Computed values

formula	system	theory	remark	core-level Ru 3d5/2 binding energy (from the Fermi level, calibrated to one measured line) [eV]	core-level Ru 3d5/2 binding-energy shift (relative to the substrate's own line) [eV]
bare Ru(0001)	surface Ru atom (bonded to 9 Ru, and to Cl and Mo of the adsorbate; 0.1 Å above the adsorbate-free surface's top heavy atom) beside the adsorbed product of the step MoO2Cl2 → MoOCl2* + O*, coverage 0.99 per nm²	RPBE ΔSCF on r2SCAN+rVV10 geometries	its lab check passed, but had no case like this; the product may have lower forms	279.82	-0.17